{"formula": "Mn segregated to the Σ11 (332)[1-10] symmetric tilt GB in face-centred cubic Cu", "case": "boundary loaded with 0.83 solute atoms per nm²", "xc": "PBEsol", "remark": "the same calculation in r2SCAN missed its lab check", "segregation energy from its most stable site in bulk Cu (negative if bound) (most stable site) [eV]": -0.15}